Simulation summary

compound; space group; theory; result
Cs2NbV3F12; R-3m, no. 166; r2SCAN+U; "site-resolved magnetic moment (Nb) 0.82 Bohr magnetons; site-resolved magnetic moment (V) 2.12 Bohr magnetons"
europium oxyhydroxide; P21/m, no. 11; DFT-r2SCAN; site-resolved magnetic moment (Eu) 5.96 Bohr magnetons
ScCo2Sb; Fm-3m, no. 225; DFT-r2SCAN; "site-resolved magnetic moment (Sc) -0.21 Bohr magnetons; site-resolved magnetic moment (Co) 1.27 Bohr magnetons; site-resolved magnetic moment (Sb) 0.04 Bohr magnetons"
RaMnF6; R-3m; r2SCAN+U; site-resolved magnetic moment (Mn) 2.50 Bohr magnetons
Zr8VSn2; Immm; DFT-r2SCAN; site-resolved magnetic moment (V) -1.50 Bohr magnetons
VCrMn2; P4/mmm; DFT-r2SCAN; "site-resolved magnetic moment (V) -2.09 Bohr magnetons; site-resolved magnetic moment (Cr) -2.97 Bohr magnetons; site-resolved magnetic moment (Mn) 3.32 Bohr magnetons"
Ce2PI2; P-3m1, no. 164; r2SCAN+rVV10; site-resolved magnetic moment (Ce) 1.02 Bohr magnetons
Co3Pt; Pmmn; DFT-r2SCAN; site-resolved magnetic moment (Pt) 0.38 Bohr magnetons
PuZrN2Te; P21/m, no. 11; DFT-r2SCAN; "site-resolved magnetic moment (Pu) 3.67 Bohr magnetons; site-resolved magnetic moment (Te) -0.08 Bohr magnetons"
NaFe3Cl12; R3c, no. 161; r2SCAN+U+rVV10; site-resolved magnetic moment (Fe) 3.75 Bohr magnetons
Co5FeS8; F-43m; DFT-r2SCAN; site-resolved magnetic moment (Fe) 2.98 Bohr magnetons
Co3OF5; P-1, no. 2; r2SCAN+U; site-resolved magnetic moment (O) 0.34 Bohr magnetons